Calculated properties

1. gaseous Y(NEtMe)(OH), name: (ethylmethylamido)(hydroxo)yttrium: ωB97M-V//ωB97X-D3(BJ) (remark: not checked against measurements) adiabatic ionization potential with rearrangement of the cation 5.12 eV
2. gaseous SbH2(NEt2), name: (diethylamido)dihydridoantimony: B2GP-PLYP-D3(BJ)//ωB97X-D3(BJ) (remark: not checked against measurements; the ion is at best metastable) adiabatic ionization energy 7.36 eV, adiabatic electron affinity -0.28 eV, anion vertical detachment energy 0.98 eV
3. gaseous VEt2(OH), name: diethyl(hydroxo)vanadium: ωB97M-V//ωB97X-D3(BJ) (remark: not checked against measurements) adiabatic ionization potential with rearrangement of the cation 6.59 eV
4. gaseous AlMe2(NC4H8), name: dimethyl(pyrrolidino)aluminium: r2SCAN-D4//ωB97X-D3(BJ) (remark: not checked against measurements) adiabatic ionization energy 7.21 eV
5. gaseous Cr(CO)3(PF3), name: tricarbonyl(trifluorophosphine)chromium: ωB97M-V//ωB97X-D3(BJ) (remark: not checked against measurements; a ground state's spin is unsure) adiabatic ionization energy 6.30 eV